First-principles data

| Compound | Case | Functional | Remark | E_A (Arrhenius) for volatile product desorption at 250 °C [eV] | lg(k_des/s⁻¹) for gaseous product desorption, T = 250 °C |
|---|---|---|---|---|---|
| non-crystalline HfO2 with 6.7 OH nm⁻², on which O-H* + MoOF4 → O-MoOF3* + HF has taken place | reaction MoOF3* + H2 → MoHOF2* + HF, 1.19 nm² supercell, gas pressure 10 Pa | transition-state theory on ωB97M-V//r²SCAN+rVV10 | not checked against measurements; one patch of a glass that a learned potential made; the precursor's own reaction is doubtful; with estimated vibrations | 0.35 | 12.9 |
| methylated a-SiO2 (SiOCH model) with 2.8 Si-CH3 and 1.4 OH per nm² | reaction O-H* + Ir(MeCp)(chd) → O-Ir(chd)* + MeCpH (Ir(MeCp)(chd) = (1,3-cyclohexadiene)(methylcyclopentadienyl)iridium), 1.45 nm² supercell, gas pressure 10 Pa | transition-state theory on optB88-vdW//r²SCAN+rVV10 | not checked against measurements; one patch of a glass that a learned potential made; the slab may have a lower form | 1.31 | 5.8 |